Simulation summary

## NaY₂BiS₂(0001) [P3̄m1]
DFT (r2SCAN) results
remark: may be polar
E_surf: 0.78 J m⁻²